DFT results

Q: What does hybrid DFT (HSE06) give for Cr migration by the interstitial mechanism in zinc-blende SiGe (F-43m) (an ordered alloy, path: the lowest for long-range travel, charge +1) (remark: not checked against measurements)?
A: The diffusion energy barrier is 0.64 eV.